Computed values

Task: estimate the SevenNet-l3i5 (machine-learned potential) result for Fe2SeTe (space group P-6m2, hexagonal) (+3% axial strain in the [1-100] direction).
Answer: atomic volume 17.0 Å^3/atom

Q: What does r2SCAN give for WMoO6 (space group Imma, orthorhombic) (+1.5% axial strain in the [010] direction)?
A: The unit-cell parameter a is 7.496 Å, the lattice parameter b is 7.599 Å, the lattice parameter c is 7.975 Å, the crystallographic density Dx is 5.494 g/cm3, the mean distance to the closest neighbouring atom is 1.819 Å and the minimum first-shell distance around Mo is 1.723 Å.

Task: estimate the Stillinger-Weber (force field) result for Cd2SSe (space group P3m1, trigonal) (under biaxial strain of -4.5% in the (0001) plane, other dimensions fixed) (remark: without LO-TO splitting).
Answer: highest optical phonon frequency at Γ 391 cm^-1

Q: What does PBEsol give for PbSiGe2 (space group P-4m2, tetragonal) (uniaxially strained by -3% along [110], zero transverse strain)?
A: The mean distance to the closest neighbouring atom is 2.495 Å, the minimum first-shell distance around Ge is 2.419 Å and the longest Ge bond length in the first coordination shell is 2.666 Å.

Q: What does PBE give for K2TaNbO6 (space group R3m)?
A: The crystallographic density Dx is 5.634 g/cm3, the mean distance to the closest neighbouring atom is 2.093 Å, the unit-cell parameter a is 5.710 Å, the lattice parameter c is 14.03 Å and the average distance from the K site to its 6 nearest neighbors is 2.822 Å.

Q: What does LDA give for HfZrCN (space group R3m, rhombohedral)?
A: The DOS near EF (about ±0.2 eV) is 0.236 states/eV per atom and the mean Fermi velocity ⟨vF⟩ is 8.570 10⁵ m/s.

Task: estimate the PBE result for Na4CdTl3 (space group P-4m2, tetragonal) (under biaxial strain of -3% in the (100) plane).
Answer: lattice parameter c 7.440 Å, crystallographic density Dx 6.488 g/cm3, mean distance to the closest neighbouring atom 3.175 Å, minimum first-shell distance around Cd 3.145 Å, longest Cd bond length in the first coordination shell 3.283 Å and lattice strain perpendicular to the (100) planes 1.664 %

Task: estimate the PBE result for Au2SiS3 (space group Cc, monoclinic).
Answer: calculated lowest direct bandgap 1.513 eV

Q: What does PBEsol give for HfNb4VN6 (space group P3m1, trigonal)?
A: The DOS near EF (about ±0.4 eV) is 0.525 states/eV per atom.

Q: What does SevenNet-0 (machine-learned potential) give for MgZn2O3 (space group Imm2, orthorhombic) (-2.4% axial strain in the [001] direction)?
A: The elastic strain energy is 1.157 meV/atom and the uniaxial stress (tension positive) is -1.191 GPa.

Task: estimate the PBE result for NiWMo2 (space group Cmm2, orthorhombic).
Answer: DOS near EF (about ±0.2 eV) 0.778 states/eV per atom and mean Fermi velocity ⟨vF⟩ 4.642 10⁵ m/s

Q: What does RPBE give for Zn2SeTe (space group P-4m2, tetragonal) (under biaxial strain of +1% in the (100) plane)?
A: The atomic volume is 27.8 Å^3/atom.

Q: What does PET-OMat-S (machine-learned potential) give for Mo3Nb3CN5 (space group P4mm, tetragonal)?
A: The E_form is -0.59 eV per atom.

Q: What does PBEsol give for Li2NaGa2 (space group I4/mmm, tetragonal)?
A: The DOS near EF (about ±0.2 eV) is 0.395 states/eV per atom.

Q: What does optB88-vdW give for GaN (-2.4% axial strain in the [1-100] direction)?
A: The lowest optical phonon frequency at Γ (imaginary shown as negative) is 127.7 cm^-1.

Task: estimate the r2SCAN result for Ta2Nb4C3 (space group C2/m, monoclinic) (C2/m-ordered, unlike-pair fraction 39%).
Answer: DOS near EF (about ±0.2 eV) 0.242 states/eV per atom and total energy with respect to the C2/m configuration with 50% unlike-atom pairs 0.108 meV/atom